Computed values

crystal & space group & functional & result & measured \\
\hline
monoclinic Cd$_{2}$Sn$_{2}$AsP$_{3}$ & C2, #5 & Boltzmann equation in r2SCAN+rVV10 & off-diagonal share of the lattice thermal conductivity at 300 K from r2SCAN Boltzmann transport 0.43 %; r2SCAN Boltzmann-transport lattice thermal conductivity anisotropy (highest/lowest direction) at 300 K 1.14; κ$_{lat}$ along the lowest-conductivity axis (T = 300 K, BTE, r²SCAN) 11.18 W/m·K; mean relative spectral width of the phonon modes at 300 K from Boltzmann transport theory at the r²SCAN level 0.87 %; average lattice thermal conductivity at 300 K from the Boltzmann transport equation with r2SCAN 11.94 W/m·K & - \\
monoclinic Cu$_{2}$ZnGeTe$_{2}$S$_{2}$ & C2, #5 & Boltzmann equation in r2SCAN+rVV10 & off-diagonal share of the lattice thermal conductivity at 300 K from r2SCAN Boltzmann transport 1.16 %; r2SCAN Boltzmann-transport lattice thermal conductivity anisotropy (highest/lowest direction) at 300 K 1.12; κ$_{lat}$ along the lowest-conductivity axis (T = 300 K, BTE, r²SCAN) 6.43 W/m·K; mean relative spectral width of the phonon modes at 300 K from Boltzmann transport theory at the r²SCAN level 1.80 %; isotropically averaged lattice contribution to the thermal conductivity at 300 K (vdW-corrected r2SCAN) 6.85 W/m·K & - \\
orthorhombic Cu$_{2}$SiTe$_{2}$Se & Cmc2$_{1}$, #36 & Boltzmann equation in r2SCAN & off-diagonal share of the lattice thermal conductivity at 300 K from r2SCAN Boltzmann transport 1.92 %; lattice thermal conductivity anisotropy κ$_{max}$/κ$_{min}$ at 300 K (r2SCAN) 1.06; smallest principal value of the lattice thermal conductivity tensor at 300 K calculated with the r²SCAN functional 4.84 W/m·K; mean relative phonon linewidth at 300 K (r2SCAN) 1.5 %; average lattice thermal conductivity at 300 K from the Boltzmann transport equation with r2SCAN 4.96 W/m·K & - \\
tetragonal MgGa$_{2}$GeN$_{4}$ & I$\bar{4}$2m, #121 & Boltzmann equation in r2SCAN & off-diagonal share of the lattice thermal conductivity at 300 K from r2SCAN Boltzmann transport 0.14 %; r2SCAN Boltzmann-transport lattice thermal conductivity anisotropy (highest/lowest direction) at 300 K 1.01; κ$_{lat}$ along the lowest-conductivity axis (T = 300 K, BTE, r²SCAN) 89.07 W/m·K; mean relative spectral width of the phonon modes at 300 K from Boltzmann transport theory at the r²SCAN level 0.41 %; r2SCAN direction-averaged lattice thermal conductivity κ$_{L}$ at 300 K 89.2 W/m·K & - \\
orthorhombic LaSiH & Cmcm, #63 & Boltzmann equation in r2SCAN & off-diagonal share of the lattice thermal conductivity at 300 K from r2SCAN Boltzmann transport 0.45 %; mean relative spectral width of the phonon modes at 300 K from Boltzmann transport theory at the r²SCAN level 0.76 % & - \\
columbite-type MgV2O6 & Pbcn & Boltzmann equation in r2SCAN & off-diagonal share of the lattice thermal conductivity at 300 K from r2SCAN Boltzmann transport 17.00 %; r2SCAN Boltzmann-transport lattice thermal conductivity anisotropy (highest/lowest direction) at 300 K 1.90; κ$_{lat}$ along the lowest-conductivity axis (T = 300 K, BTE, r²SCAN) 3.70 W/m·K; mean relative spectral width of the phonon modes at 300 K from Boltzmann transport theory at the r²SCAN level 2.10 %; average lattice thermal conductivity at 300 K from the Boltzmann transport equation with r2SCAN 5.05 W/m·K & - \\
tetragonal AgCuInGaTe$_{4}$ & I$\bar{4}$, #82 & Boltzmann equation in r2SCAN & off-diagonal share of the lattice thermal conductivity at 300 K from r2SCAN Boltzmann transport 2.31 %; lattice thermal conductivity anisotropy κ$_{max}$/κ$_{min}$ at 300 K (r2SCAN) 1.07; smallest principal value of the lattice thermal conductivity tensor at 300 K calculated with the r²SCAN functional 3.47 W/m·K; mean relative phonon linewidth at 300 K (r2SCAN) 2.1 %; average lattice thermal conductivity at 300 K from the Boltzmann transport equation with r2SCAN 3.64 W/m·K & - \\
monoclinic Cu$_{2}$CdGeTe$_{2}$Se$_{2}$ & C2, #5 & Boltzmann equation in r2SCAN+rVV10 & off-diagonal share of the lattice thermal conductivity at 300 K from r2SCAN Boltzmann transport 2.32 %; r2SCAN Boltzmann-transport lattice thermal conductivity anisotropy (highest/lowest direction) at 300 K 1.18; κ$_{lat}$ along the lowest-conductivity axis (T = 300 K, BTE, r²SCAN) 3.37 W/m·K; mean relative spectral width of the phonon modes at 300 K from Boltzmann transport theory at the r²SCAN level 2.43 %; isotropically averaged lattice contribution to the thermal conductivity at 300 K (vdW-corrected r2SCAN) 3.73 W/m·K & - \\
perovskite calcium manganite & Pnma, #62 & Boltzmann equation in r2SCAN & off-diagonal share of the lattice thermal conductivity at 300 K from r2SCAN Boltzmann transport 8.25 %; mean relative spectral width of the phonon modes at 300 K from Boltzmann transport theory at the r²SCAN level 1.71 % & - \\
NaCaNdF6 & P3 & Boltzmann equation in r2SCAN & off-diagonal share of the lattice thermal conductivity at 300 K from r2SCAN Boltzmann transport 13.34 %; r2SCAN Boltzmann-transport lattice thermal conductivity anisotropy (highest/lowest direction) at 300 K 1.64; κ$_{lat}$ along the lowest-conductivity axis (T = 300 K, BTE, r²SCAN) 2.42 W/m·K; mean relative spectral width of the phonon modes at 300 K from Boltzmann transport theory at the r²SCAN level 3.00 %; r2SCAN direction-averaged lattice thermal conductivity κ$_{L}$ at 300 K 2.93 W/m·K & - \\
tetragonal MgZn$_{3}$Se$_{4}$ & I$\bar{4}$2m, #121 & Boltzmann equation in r2SCAN & off-diagonal share of the lattice thermal conductivity at 300 K from r2SCAN Boltzmann transport 1.03 %; r2SCAN Boltzmann-transport lattice thermal conductivity anisotropy (highest/lowest direction) at 300 K 1.00; κ$_{lat}$ along the lowest-conductivity axis (T = 300 K, BTE, r²SCAN) 12.88 W/m·K; mean relative spectral width of the phonon modes at 300 K from Boltzmann transport theory at the r²SCAN level 0.85 %; r2SCAN direction-averaged lattice thermal conductivity κ$_{L}$ at 300 K 12.9 W/m·K & - \\
monoclinic Sr$_{4}$SeS$_{3}$ & C2/m, #12 & Boltzmann equation in r2SCAN+rVV10 & off-diagonal share of the lattice thermal conductivity at 300 K from r2SCAN Boltzmann transport 1.99 %; r2SCAN Boltzmann-transport lattice thermal conductivity anisotropy (highest/lowest direction) at 300 K 1.20; κ$_{lat}$ along the lowest-conductivity axis (T = 300 K, BTE, r²SCAN) 6.73 W/m·K; mean relative spectral width of the phonon modes at 300 K from Boltzmann transport theory at the r²SCAN level 1.01 %; isotropically averaged lattice contribution to the thermal conductivity at 300 K (vdW-corrected r2SCAN) 7.5 W/m·K & - \\
monoclinic LuSbS$_{3}$ & P2$_{1}$/m, #11 & Boltzmann equation in r2SCAN+D4 & off-diagonal share of the lattice thermal conductivity at 300 K from r2SCAN Boltzmann transport 3.17 %; average lattice thermal conductivity at 300 K from the Boltzmann transport equation with r2SCAN 4.65 W/m·K; mean fractional phonon linewidth ⟨Γ/ω⟩ at T = 300 K from vdW-corrected r²SCAN 1.9 %; κ$_{lat}$ along the lowest-conductivity axis (T = 300 K, BTE, r²SCAN) 0.93 W/m·K; lattice thermal conductivity anisotropy κ$_{max}$/κ$_{min}$ at 300 K (dispersion-corrected r2SCAN) 8.3 & - \\
Ca5P8 & C2/m & Boltzmann equation in r2SCAN & off-diagonal share of the lattice thermal conductivity at 300 K from r2SCAN Boltzmann transport 5.00 %; r2SCAN Boltzmann-transport lattice thermal conductivity anisotropy (highest/lowest direction) at 300 K 1.28; κ$_{lat}$ along the lowest-conductivity axis (T = 300 K, BTE, r²SCAN) 4.59 W/m·K; mean relative spectral width of the phonon modes at 300 K from Boltzmann transport theory at the r²SCAN level 1.20 %; average lattice thermal conductivity at 300 K from the Boltzmann transport equation with r2SCAN 5.03 W/m·K; average lattice thermal conductivity at 300 K for a grain size of 50 nm (r2SCAN) 3 W/m·K & - \\
rhombohedral Mg$_{2}$TeSe & R3m, #160 & Boltzmann equation in r2SCAN+rVV10 & off-diagonal share of the lattice thermal conductivity at 300 K from r2SCAN Boltzmann transport 0.51 %; r2SCAN Boltzmann-transport lattice thermal conductivity anisotropy (highest/lowest direction) at 300 K 1.25; κ$_{lat}$ along the lowest-conductivity axis (T = 300 K, BTE, r²SCAN) 10.34 W/m·K; mean relative spectral width of the phonon modes at 300 K from Boltzmann transport theory at the r²SCAN level 0.85 %; isotropically averaged lattice contribution to the thermal conductivity at 300 K (vdW-corrected r2SCAN) 12.1 W/m·K & - \\
tetragonal Cs$_{2}$MgSnTe$_{4}$ & I$\bar{4}$2m, #121 & Boltzmann equation in r2SCAN+rVV10 & off-diagonal share of the lattice thermal conductivity at 300 K from r2SCAN Boltzmann transport 6.20 %; r2SCAN Boltzmann-transport lattice thermal conductivity anisotropy (highest/lowest direction) at 300 K 1.96; κ$_{lat}$ along the lowest-conductivity axis (T = 300 K, BTE, r²SCAN) 0.77 W/m·K; mean relative spectral width of the phonon modes at 300 K from Boltzmann transport theory at the r²SCAN level 2.04 %; isotropically averaged lattice contribution to the thermal conductivity at 300 K (vdW-corrected r2SCAN) 1 W/m·K & - \\
orthorhombic lithium gallium selenide & - & Boltzmann equation in r2SCAN & off-diagonal share of the lattice thermal conductivity at 300 K from r2SCAN Boltzmann transport 1.32 %; r2SCAN Boltzmann-transport lattice thermal conductivity anisotropy (highest/lowest direction) at 300 K 1.20; smallest principal value of the lattice thermal conductivity tensor at 300 K calculated with the r²SCAN functional 7.10 W/m·K; mean relative spectral width of the phonon modes at 300 K from Boltzmann transport theory at the r²SCAN level 1.06 %; average lattice thermal conductivity at 300 K from the Boltzmann transport equation with r2SCAN 7.68 W/m·K & - \\
tetragonal lithium metaborate & I$\bar{4}$2d, #122 & Boltzmann equation in r2SCAN & off-diagonal share of the lattice thermal conductivity at 300 K from r2SCAN Boltzmann transport 1.34 %; r2SCAN Boltzmann-transport lattice thermal conductivity anisotropy (highest/lowest direction) at 300 K 1.09; κ$_{lat}$ along the lowest-conductivity axis (T = 300 K, BTE, r²SCAN) 34.55 W/m·K; mean relative spectral width of the phonon modes at 300 K from Boltzmann transport theory at the r²SCAN level 0.78 %; average lattice thermal conductivity at 300 K from the Boltzmann transport equation with r2SCAN 35.58 W/m·K & - \\
perovskite calcium stannate & - & Boltzmann equation in r2SCAN & off-diagonal share of the lattice thermal conductivity at 300 K from r2SCAN Boltzmann transport 7.86 %; r2SCAN Boltzmann-transport lattice thermal conductivity anisotropy (highest/lowest direction) at 300 K 1.07; smallest principal value of the lattice thermal conductivity tensor at 300 K calculated with the r²SCAN functional 6.58 W/m·K; mean relative spectral width of the phonon modes at 300 K from Boltzmann transport theory at the r²SCAN level 1.96 %; average lattice thermal conductivity at 300 K from the Boltzmann transport equation with r2SCAN 6.86 W/m·K & thermal conductivity = 3.33 W/(m K) (ceramic, 338.6 K, sample density 5.08 g/cm3, water absorption 0.57%, longitudinal heat flow) \\
hexagonal BABF & P$\bar{6}$2c, #190 & Boltzmann equation in r2SCAN & off-diagonal share of the lattice thermal conductivity at 300 K from r2SCAN Boltzmann transport 7.18 %; r2SCAN Boltzmann-transport lattice thermal conductivity anisotropy (highest/lowest direction) at 300 K 1.16; κ$_{lat}$ along the lowest-conductivity axis (T = 300 K, BTE, r²SCAN) 2.74 W/m·K; mean relative spectral width of the phonon modes at 300 K from Boltzmann transport theory at the r²SCAN level 2.22 %; r2SCAN direction-averaged lattice thermal conductivity κ$_{L}$ at 300 K 3.02 W/m·K & - \\
orthorhombic MgPt$_{3}$O$_{6}$ & Cmmm, #65 & Boltzmann equation in r2SCAN & off-diagonal share of the lattice thermal conductivity at 300 K from r2SCAN Boltzmann transport 0.63 %; r2SCAN Boltzmann-transport lattice thermal conductivity anisotropy (highest/lowest direction) at 300 K 1.71; κ$_{lat}$ along the lowest-conductivity axis (T = 300 K, BTE, r²SCAN) 22.48 W/m·K; mean relative spectral width of the phonon modes at 300 K from Boltzmann transport theory at the r²SCAN level 0.97 %; r2SCAN direction-averaged lattice thermal conductivity κ$_{L}$ at 300 K 30.3 W/m·K & - \\
CaRuO4 & P-1 & Boltzmann equation in r2SCAN & off-diagonal share of the lattice thermal conductivity at 300 K from r2SCAN Boltzmann transport 12.62 %; mean relative phonon linewidth at 300 K (r2SCAN) 2.9 % & - \\
Na2ZnSiO4 & Pc & Boltzmann equation in r2SCAN & off-diagonal share of the lattice thermal conductivity at 300 K from r2SCAN Boltzmann transport 6.72 %; r2SCAN Boltzmann-transport lattice thermal conductivity anisotropy (highest/lowest direction) at 300 K 1.60; κ$_{lat}$ along the lowest-conductivity axis (T = 300 K, BTE, r²SCAN) 4.21 W/m·K; mean relative spectral width of the phonon modes at 300 K from Boltzmann transport theory at the r²SCAN level 2.57 %; average lattice thermal conductivity at 300 K from the Boltzmann transport equation with r2SCAN 5.36 W/m·K; average lattice thermal conductivity at 300 K for a grain size of 20 nm (r2SCAN) 2.08 W/m·K & - \\
Ag2ZnSiTe4 & I-4 & Boltzmann equation in r2SCAN & off-diagonal share of the lattice thermal conductivity at 300 K from r2SCAN Boltzmann transport 6.86 %; r2SCAN Boltzmann-transport lattice thermal conductivity anisotropy (highest/lowest direction) at 300 K 1.06; κ$_{lat}$ along the lowest-conductivity axis (T = 300 K, BTE, r²SCAN) 1.21 W/m·K; mean relative spectral width of the phonon modes at 300 K from Boltzmann transport theory at the r²SCAN level 3.76 %; average lattice thermal conductivity at 300 K from the Boltzmann transport equation with r2SCAN 1.26 W/m·K & - \\